Calculated properties

r²SCAN+rVV10 run on lanthanum-doped tetragonal Hf0.25Zr0.75O2 (space group P42/nmc) with La on 12.5% of its cation sites and compensating vacancies on 3.12% of its O sites, stress-free, one quasi-random Zr21Hf7La4O62 cell (remark: the tetragonal cell is distorted, and is tetragonal only on average) finished: average Born effective charge of La = 4.23 e, average Born effective charge of Zr = 5.38 e, average Born effective charge of Hf = 5.24 e, average Born effective charge of O = -2.69 e